Ag5Pb2O6 (P-31m), neutral B interstitial, 26-atom cell, from the pure elements | DFT (PBEsol) | formation energy E_f -3.1 eV
Mn2 Ni1 O8, substitutional Ru impurity at the Mn site (RuMn) in a sheet, 1/6 substitution | r²SCAN+rVV10 | energy of substitution 2.2 eV
Fe1 V2 (P-3m1, no. 164) | DFT (PBEsol) | bulk modulus K 243 GPa
Cu4TeSe5 (Pmmn), neutral Te vacancy, 40-atom cell | HISS | DOS near EF (about ±0.4 eV) 0.376 states/eV per atom
Fe5 Ga1 Ti4 (P4/mmm, no. 123), (110) surface, t_film = 6.2 Å | r2SCAN meta-GGA (remark: doubtful) | DOS near EF (about ±0.2 eV) 0.789 states/eV per atom | spin polarization P close to the Fermi level -32.15 % | largest atomic spin magnetic moment 2.473 μ_B
Lu1 Nb1 O8 Si2 (I-4, no. 82), neutral Si monovacancy (VSi) (site 2 of 2), supercell of 48 atoms | DFT (PBEsol) | calculated largest spacing between adjacent energy levels near the Fermi level 2.156 eV | calculated E_gap (HOMO-LUMO) 0.208 eV
Ti3 W5 (C2/m, no. 12), neutral W monovacancy (VW) (next to 2 Ti and 6 W), supercell of 24 atoms | HSEsol | DOS near EF (about ±0.4 eV) 0.740 states/eV per atom
Ba1 Pt1 Sr1 (F-43m, no. 216) | sX-LDA | calculated band gap 0.0 eV
Ga4 P3 Sb1 (P1, no. 1), substitutional As impurity at the Sb site (AsSb), 1/4 substitution | r2SCAN meta-GGA | lattice parameter a 3.951 Å | length of lattice vector b 6.845 Å | c-axis lattice parameter 6.851 Å | mean distance between the dopant and its 4 nearest neighbours 2.435 Å | volumetric strain based on volume per atom -1.570 %
Au1 Mo1 Zr2 (P4/mmm, no. 123), (110) surface, t_film = 9.6 Å | r²SCAN+SOC (remark: doubtful: it includes the strain energy of another functional's geometry) | surface formation energy 1.9 J/m²
Cd1 S4 Yb2 (I41/amd, no. 141), neutral Cd monovacancy (VCd), 28-atom supercell, referenced to the pure elements | SCAN+rVV10 (remark: doubtful: it includes the strain energy of another functional's geometry) | formation energy E_f 4.5 eV
Ge1 Hf2 Sb1 (R3m, no. 160), substitutional Bi impurity at the Sb site (BiSb), 1/13 substitution | HSE06 hybrid DFT | energy of substitution 0.8 eV
Ca2Nb3O8 (C2/m), Bi substituting for Nb (site 2 of 2), 1 in 6 | SCAN+rVV10 (remark: doubtful: the average over energy may be far from the value at the Fermi level itself, and can even change the other way) | DOS near EF (about ±0.4 eV) 0.220 states/eV per atom
Ga6 La1 Ni1 Pt3 (P-6m2, no. 187) | DFT-LDA | DOS near EF (about ±0.4 eV) 0.367 states/eV per atom
Cd2 S3 Se2 Zn3 (R3m, no. 160), (11-20) surface, t_film = 6.0 Å | r2SCAN meta-GGA | calculated minimum direct energy gap 2.301 eV
Al5 Pd1 Rh4 (P4/mmm, no. 123) | rVV10 | DOS near EF (about ±0.4 eV) 0.312 states/eV per atom
LiScZrCoCu2Al3 (Pm) | DFT (PBEsol) (remark: doubtful: the cell and its end members may not have kept one structure) | Sc2ZrCoCu2Al3–Li2ZrCoCu2Al3 mixing energy (Amm2 endmembers as reference) 26.86 meV/atom
Ir1 Sr2 Zn1 (R3m, no. 160) | MACE-MPA-0 (machine-learned potential) | lowest zone-center optical phonon frequency (negative if imaginary) 76.02 cm^-1
Li2 O3 Pb1 (C2/c, no. 15), (010) surface, t_film = 4.6 Å | HSE06 hybrid DFT | calculated band gap 2.5 eV
BaGa2Ge2 (P-3m1) | BEEF-vdW | DOS near EF (about ±0.4 eV) 0.257 states/eV per atom
In1 N1 Zr2 (P21/m, no. 11), substitutional C impurity at the N site (CN), 1/8 substitution | HSE06 hybrid DFT | DOS near EF (about ±0.4 eV) 0.418 states/eV per atom
SnBi4S7 (P-3m1), As substituting for S (site 2 of 4), 1 in 21 | r2SCAN meta-GGA | total spin magnetic moment of the cell 1 μ_B | largest atomic spin magnetic moment 0.202 μ_B
Ga2Al2As3Sb (Cm), neutral Ga vacancy (site 1 of 4), 48-atom cell | r2SCAN meta-GGA (remark: doubtful: the moment doesn't fit the electron count, so bands are partly filled on this k-mesh) | total spin magnetic moment of the cell 2.114 μ_B | largest atomic spin magnetic moment 0.321 μ_B
Lu4Ru7Ge6 (Im-3m), neutral Ru vacancy (4-fold site), 34-atom cell, from the pure elements | PET-MAD-S 1.6 (machine-learned potential) | formation energy E_f 1.4 eV